{"formula": "cubic copper (Cu)", "sg": "Fm-3m, No. 225", "case": "substitutional Hf (Cu site) at the 1/2⟨110⟩ dislocation of 60° character, 1/2⟨110⟩(111) slip system, dislocation line along ⟨110⟩, one defect every 7.6 Å along the dislocation", "xc": "DFT-PBEsol", "bulk value of the shortest Hf bond length [Å]": 2.57, "Löwdin partial charge of Hf in bulk material [e]": -0.72}